We ran PBE on SrPbZrTiO6 [Pmm2] (remark: doubtful: the cell and its end members may not have kept one structure) and found that its excess enthalpy over a mechanical mixture of P4mm Pb2ZrTiO6 and P4mm Sr2ZrTiO6 is 1.756 meV/atom.